Within ωB97M-V//ωB97X-D3(BJ), the gas-phase dissociative electron attachment e⁻ + Al(tBu)3 → Al(tBu)2⁻ + tBu (remark: not checked against measurements) is found to have a reaction threshold energy from thermochemistry at 0 K of 1.76 eV.